wurtzite GaN in P63mc, P on N's site, net spin 1 μB at charge +1 and 0 μB at charge 0 by DD-r2SCAN (remark: such values missed their lab check) -> ħω_eff, charge state q = +1, along the +1/0 configuration coordinate 33 meV, relaxation energy in charge state 0, from the equilibrium geometry of charge state +1 0.44 eV, dimensionless Huang–Rhys coupling constant S for the defect relaxing in charge state 0 from its charge +1 geometry 8.9, ħω_eff, charge state q = 0, along the +1/0 configuration coordinate 41 meV, emission FWHM at 0 K for electron capture in charge state +1 0.39 eV
monoclinic hafnia in P21/c, N on the O site, at the O site with 3 Hf neighbors (average distance 2.08 Å), spin moment 1 μB in the +4 charge state and 0 μB in the +3 charge state, with the +3 charge state in a metastable structure by DFT-r2SCAN (remark: it has rearranged away from the named sites; one charge is never the lowest (negative U); such values missed their lab check) -> ħω_eff, charge state q = +4, along the +4/+3 configuration coordinate 29 meV, relaxation energy in charge state +3, from the equilibrium geometry of charge state +4 1.69 eV, dimensionless Huang–Rhys coupling constant S for the defect relaxing in charge state +3 from its charge +4 geometry 38, ħω_eff, charge state q = +3, along the +4/+3 configuration coordinate 41 meV, emission FWHM at 0 K for electron capture in charge state +4 0.51 eV
monoclinic InGaZnO4 (IGZO) in P2/m, O self-interstitial, ordered-cation model, N↑ − N↓ equivalent to 0 μB at q = +2 and 1 μB at q = +1 by HISS (remark: one vibration describes it poorly; such values missed their lab check) -> ħω_eff, charge state q = +2, along the +2/+1 configuration coordinate 47 meV, ħω_eff, charge state q = +1, along the +2/+1 configuration coordinate 30 meV
alpha-quartz silicon dioxide, Sn on the Si site adjacent to an O vacancy defect, total magnetic moment 1 μB for q = +1 and 0 μB for q = 0 by DFT-r2SCAN (remark: one charge is never the lowest (negative U); one vibration describes it poorly; such values missed their lab check) -> ħω_eff, charge state q = +1, along the +1/0 configuration coordinate 53 meV, dimensionless Huang–Rhys coupling constant S for the defect relaxing in charge state 0 from its charge +1 geometry 52, ħω_eff, charge state q = 0, along the +1/0 configuration coordinate 40 meV, emission FWHM at 0 K for electron capture in charge state +1 0.48 eV
beta-silicon nitride, Ga on the Si site, total magnetic moment 1 μB for q = 0 and 0 μB for q = -1 by DFT-r2SCAN (remark: such values missed their lab check) -> ħω_eff, charge state q = 0, along the 0/-1 configuration coordinate 39 meV, relaxation energy in charge state -1, from the equilibrium geometry of charge state 0 0.56 eV, dimensionless Huang–Rhys coupling constant S for the defect relaxing in charge state -1 from its charge 0 geometry 7.1, ħω_eff, charge state q = -1, along the 0/-1 configuration coordinate 63 meV, emission FWHM at 0 K for electron capture in charge state 0 0.58 eV